DFT results

Q: What does r²SCAN give for the (11-20) facet of rhombohedral Bi2Hf3Ta3 (space group #155)?
A: The surface energy is 1.5 J/m².

Q: What does r²SCAN give for the (112) surface of tetragonal SiS2 (space group I-42d)?
A: The surface energy is 0.7 J/m².

Q: What does r²SCAN give for the (1 0 7) facet of tetragonal H10Mg2Y7 (space group #139)?
A: The surface energy is 1.0 J/m².

Q: What does r²SCAN give for the (1 0 2) facet of tetragonal AgOSbTh (space group #129)?
A: The surface energy is 0.8 J/m².

Task: estimate the GGA-PBEsol result for the (0001) facet of rhombohedral BiHfIrPt3Sb3Sc3 (space group #160) (remark: may be polar).
Answer: surface energy 1.5 J/m²

Q: What does r2SCAN+rVV10 give for the (11-20) facet of trigonal GaSe2Sn (space group #156)?
A: The surface energy is 0.5 J/m².

Task: estimate the r²SCAN result for the (100) surface of Cs2XeF6 (space group Cmce).
Answer: surface energy 0.0 J/m²

Task: estimate the r²SCAN result for the (0 1 0) facet of monoclinic B2S3 (space group #8).
Answer: surface energy 0.2 J/m²

Q: What does r2SCAN+U give for the (0 1 0) facet of orthorhombic Mg2O3V (space group #72)?
A: The surface energy is 1.2 J/m².

Task: estimate the r²SCAN result for the (0 1 1) facet of monoclinic Nd2NiO6Pt (space group #14) (remark: may be polar).
Answer: surface energy 1.9 J/m²

Q: What does r²SCAN give for the (11-23) facet of hexagonal Ir3U2Zn (space group #194)?
A: The surface energy is 1.8 J/m².

Q: What does r2SCAN+rVV10 give for the (11-20) facet of rhombohedral Cs6N10O4 (space group #167) (remark: perhaps lowered by a distortion)?
A: The surface energy is 0.2 J/m².